Neutral Ag on the Mg site in tetragonal MgAg<sub>5</sub>Zn<sub>2</sub> in I4/mcm (supercell of 32 atoms) was studied in HSE06, where its density of states within about 0.4 eV of the Fermi level equals 0.239 states/eV per atom.

Neutral Au on the Sn site (next to 1 Ag, 2 Au and 3 Pd) in monoclinic Pd<sub>2</sub>AuAgSn<sub>4</sub> in P2/m (supercell of 32 atoms) was studied in r2SCAN, where its density of states within about 0.4 eV of the Fermi level equals 0.389 states/eV per atom.

Within TASK, a (010) slab of rhombohedral HNiOCl in R3m (9.7 Å thick film) is found to have a net moment of 0.5 μB per atom.

Within SOGGA, triclinic La<sub>3</sub>NiInSbS<sub>6</sub> in P1 (dopants on nearby sites) (remark: not the ground state; doubtful: the moment doesn't fit the electron count, so bands are partly filled on this k-mesh) is found to have a computed gap between filled and empty levels of 0.000 eV.

The (101) surface of Sc2NiAl4Ge2 in I4/mmm (7.8 Å film) was studied in vdW-DF3-opt1, where its computed band gap equals 0.0 eV.

Within r2SCAN+rVV10, tetragonal MgPt<sub>2</sub>Ni in P4/mmm is found to have a density of states within about 0.4 eV of the Fermi level of 0.629 states/eV per atom, a spin polarisation near the Fermi level of -41.99 % and a largest spin moment on one atom of 0.892 μB.

Within HSEsol, a (001) slab of tetragonal Cs<sub>4</sub>RuO<sub>4</sub> in I4/m (8.8 Å thick film) (remark: not the ground state) is found to have a net moment of 0.2 μB per atom.

A (100) slab of tetragonal ScPtIn<sub>2</sub> in I4/mmm (6.7 Å thick film) was studied in LDA (remark: doubtful: it includes the strain energy of another functional's geometry), where its surface energy equals 1.3 J/m².

Within PBEsol, a (110) slab of tetragonal Au<sub>5</sub>Cu<sub>4</sub>Ge in P4/mmm (4.4 Å thick film) is found to have a surface energy of 1.1 J/m².

tetragonal YSc<sub>4</sub>Ir<sub>5</sub> in P4/mmm was studied in SevenNet-l3i5 (machine-learned potential), where its lowest optical phonon at the zone centre (negative if imaginary) equals 42.26 cm⁻¹.

A (10-10) film of Ca2MgRh3 (about 10 Å thick (on the ordered crystal's own axes), with Ba for the outermost Ca) was studied in HSE06, where its density of states within about 0.2 eV of the Fermi level equals 0.482 states/eV per atom.

Within PBEsol, NaAgF2 in C2/m is found to have a volume of 15 Å³ per atom.

Within r2SCAN+D3(BJ), a two-dimensional crystal of orthorhombic ScSeCl in Pmmn (1 monolayer) is found to have a cleavage energy of 0.3 J/m².

The (100) surface of ZrTa2C in Cmmm (9.6 Å film) was studied in r2SCAN, where its density of states within about 0.2 eV of the Fermi level equals 0.638 states/eV per atom.

A film with its surfaces parallel to the (100) planes of PdAu (t<sub>film</sub> ≈ 9 Å, surface ∥ parent {0001}_hex, Cu replacing the outermost Au) was studied in r2SCAN, where its density of states within about 0.2 eV of the Fermi level equals 0.603 states/eV per atom.

Within r2SCAN, a neutral Nb vacancy (next to 4 Nb and 4 W) in orthorhombic Nb<sub>3</sub>WMo<sub>2</sub> in Cmmm (24 atoms per supercell, pure elements as reference) is found to have a defect formation energy of 3.8 eV.